First-principles data

With DD-PBE0 on HSE06 geometries, we obtain for a vanadium atom occupying a Si lattice site complexed with a P atom occupying a C lattice site in 4H-SiC (P6_3mc) (4H polytype, charge +1, spin 1/2, on the quasi-cubic site of C and the quasi-cubic site of Si, about Cs symmetry, nucleus: Si with 4 C at 1.86 to 1.89 Å, 3.22 Å from the atom with the most spin, mean of 2 alike) (remark: the isotropic part lacks core polarization) an isotropic ²⁹Si hyperfine coupling a of -9.07 MHz and an axial ²⁹Si hyperfine coupling b (A∥ = a + 2b) of -0.89 MHz.
With r²SCAN on HSE06 geometries, we obtain for the Te_Si–In_Si complex in Si (charge 0, spin 1/2, about C3v symmetry, nucleus: Si with 4 Si at 2.35 to 2.36 Å, 5.75 Å from the atom with the most spin, mean of 3 alike) (remark: the cell is far too small for this state; the isotropic part lacks core polarization) an isotropic ²⁹Si hyperfine coupling a of -22.2 MHz and an axial ²⁹Si hyperfine coupling b (A∥ = a + 2b) of -0.25 MHz.
Calculations on the Hf_Si–Hf_Si complex in alpha-quartz SiO2 (charge +1, spin 1/2, about C1 symmetry, nucleus: Si with 4 O at 1.60 to 1.61 Å, 3.29 Å from the atom with the most spin) with r²SCAN on HSE06 geometries (remark: the isotropic part lacks core polarization) yield an isotropic ²⁹Si hyperfine coupling a of 2.41 MHz and an axial ²⁹Si hyperfine coupling b (A∥ = a + 2b) of -0.41 MHz.
Calculations on Cr_Si in Si2N2O (Cmc2_1) (charge -1, spin 3/2, about C1 symmetry, nucleus: Si with 1 O at 1.63 Å and 3 N at 1.68 to 1.73 Å, 3.08 Å from the atom with the most spin) with HSE (remark: the isotropic part lacks core polarization) yield an isotropic ²⁹Si hyperfine coupling a of -6.08 MHz and an axial ²⁹Si hyperfine coupling b (A∥ = a + 2b) of -0.78 MHz.